DFT results

gaseous Ir(C5Me5), name: (pentamethylcyclopentadienyl)iridium by binary-encounter-Bethe (BEB) theory on Hartree-Fock orbitals with an ωB97M-V threshold (remark: not checked against measurements; Hartree-Fock's electronic state may differ from DFT's; a ground state's spin is unsure) → total electron-impact ionization cross section Q_ion(8 eV) 0.868 Å², total electron-impact ionization cross section Q_ion(10 eV) 1.91 Å², total electron-impact ionization cross section Q_ion(12 eV) 3.46 Å², total electron-impact ionization cross section Q_ion(15 eV) 6.06 Å², total electron-impact ionization cross section Q_ion(20 eV) 12.3 Å², total electron-impact ionization cross section Q_ion(30 eV) 21.4 Å²